{"compound": "Ta2Rh2InSb", "space_group": "I-42d", "method": "r2SCAN", "electrons per atom (filled shells, Ta 5d)": 3.8, "band centre from the valence band top (filled shells, Ta 5d) [eV]": -2.16, "electrons per atom (filled shells, Rh 4d)": 8.3, "band centre from the valence band top (filled shells, Rh 4d) [eV]": -3.18, "electrons per atom (filled shells, In 5s)": 1.1, "band centre from the valence band top (filled shells, In 5s) [eV]": -5.98}
{"compound": "KTlS", "space_group": "P21/m", "method": "r²SCAN+rVV10", "volume [Å³ per atom]": 31}
{"compound": "Ni9Sn2S2", "space_group": "I-4m2", "method": "r2SCAN", "permittivity at 633 nm (ε1)": -13, "permittivity at 633 nm (ε2)": 18}
{"compound": "BiCo6La12", "space_group": "Im-3", "method": "r2SCAN", "computed band gap with spin-orbit coupling [eV]": 0.00}
{"compound": "NTi2", "space_group": "R-3m", "method": "r2SCAN", "remark": "metallic, and in good metals electrons carry most of the heat", "bulk over shear modulus": 2.19, "longitudinal sound speed [km/s]": 7.67, "transverse sound speed [km/s]": 4.09, "mean sound speed [km/s]": 4.57, "Debye temperature [K]": 586, "minimum lattice thermal conductivity [W/(m K)]": 1.6}
{"compound": "Br6KTaTl", "space_group": "P-31c", "method": "r²SCAN+rVV10", "magnetic moment [μB per atom]": 0.1}
{"compound": "FeMn2Ni", "space_group": "P4mm", "method": "r2SCAN", "interband ε2 (0.5 eV)": 98, "interband ε2 (0.75 eV)": 71, "interband ε2 (1 eV)": 51, "interband ε2 (1.25 eV)": 42, "interband ε2 (1.5 eV)": 32, "interband ε2 (2 eV)": 24}
{"compound": "CoFeH6Pa", "space_group": "P-6m2", "method": "r2SCAN", "sizes of spin moments (with spin-orbit coupling, Pa) [μB]": 0.50, "sizes of spin moments (with spin-orbit coupling, Fe) [μB]": 1.69, "sizes of spin moments (with spin-orbit coupling, Co) [μB]": 0.34, "net spin moment (with spin-orbit coupling) [μB per formula unit]": 1.41}
{"compound": "Sr3BiO6", "space_group": "R-3", "method": "r2SCAN", "plasma frequency [eV]": 0.72, "rms Fermi velocity [×10⁵ m/s]": 0.77, "resistivity times mean free path [×10⁻¹⁶ Ω m²]": 82.3, "lowest plasma frequency [eV]": 0.60, "highest plasma frequency [eV]": 0.77, "resistivity times mean free path along best axis [×10⁻¹⁶ Ω m²]": 75.4}
{"compound": "C13H11CuN3O2S", "space_group": "P-1", "method": "r²SCAN+rVV10 shifted to the HSE06 gap", "refractive index at long wavelengths": 1.87, "electronic permittivity": 3.50, "refractive index at 589 nm": 1.93, "birefringence at long wavelengths": 0.318, "birefringence at 589 nm": 0.368, "Abbe number": 20}
{"compound": "K4Na2TeO6", "space_group": "P21/c", "method": "r2SCAN", "elastic constant (C44) [GPa]": 27.9, "elastic constant (C55) [GPa]": 30.6, "elastic constant (C66) [GPa]": 32.2, "elastic constant (C15) [GPa]": 3.1, "elastic constant (C25) [GPa]": -5.2, "elastic constant (C35) [GPa]": 6.5}
{"compound": "AuLa6Ru3", "space_group": "P21/m", "method": "r2SCAN", "computed band gap [eV]": 0.0}
{"compound": "C2Na2O6Zn", "space_group": "R-3", "method": "r2SCAN", "mean Bader basin volume (Na) [Å³]": 8.1, "mean Bader basin volume (Zn) [Å³]": 8.7, "mean Bader basin volume (C) [Å³]": 3.1, "mean Bader basin volume (O) [Å³]": 13.8}
{"compound": "C12H8Br2N4Ni", "space_group": "Fdd2", "method": "r²SCAN+rVV10", "quadrupole coupling size (Br) [MHz]": 136, "highest NQR line (Br) [MHz]": 68.9}
{"compound": "Lu5Pd2In4", "space_group": "Pbam", "method": "r2SCAN", "electrons per atom (filled shells, Lu 5d)": 2.1, "band centre from the Fermi level (filled shells, Lu 5d) [eV]": -2.47, "electrons per atom (filled shells, Lu 4f)": 14, "band centre from the Fermi level (filled shells, Lu 4f) [eV]": -5.33, "electrons per atom (filled shells, Pd 4d)": 9.2, "band centre from the Fermi level (filled shells, Pd 4d) [eV]": -3.80}
{"compound": "Ag2GaPd3", "space_group": "Cmmm", "method": "r2SCAN", "interband ε2 (3 eV)": 8.6, "interband ε2 (5 eV)": 5.2}